We ran r²SCAN+U on MgNiSiO4 (space group Pnma) and found that its vibrational free energy (50 K) is 84 meV/atom, its vibrational free energy (100 K) is 83 meV/atom, its vibrational free energy (200 K) is 78 meV/atom, its vibrational free energy (298 K) is 66 meV/atom, its vibrational free energy (600 K) is -3 meV/atom and its vibrational free energy (1000 K) is -147 meV/atom. We ran r²SCAN+rVV10 on 1T-RhTe2 (space group P-3m1) and found that its formation energy is -0.4 eV per atom.